An O atom (in C5H13O2Si; bonded to C and Si, and to Hf of the surface; one of 2 alike) of the adsorbed product of the step O-H* + Si(nPr)(OMe)3 → O-Si(nPr)(OMe)2* + MeOH on hydroxylated m-HfO2(-111) with terminal and bridging OH coverages of 2.3 and 2.3 nm⁻² (surface concentration Γ = 0.76 nm⁻²) was studied in PBEsol ΔSCF on r2SCAN+rVV10 geometries (remark: not checked against measurements; the product may have lower forms), where its core-level O 1s binding-energy shift (relative to O bonded to C and Si in gaseous Si(nPr)(OMe)3) equals -0.54 eV.